Calculated properties

AgAu2Ge (space group P-6m2) by DFT-PBE (remark: doubtful: it includes the strain energy of another functional's geometry) => energy of formation 0.12 eV/atom
MgCuO2 (space group Cm) by DFT-PBE => energy of formation -1.46 eV/atom